Mo$_6$Nb$_5$Ta (001) surface (space group Immm), 13.5 Å film by DFT (PBEsol) -> workfunction 4.58 eV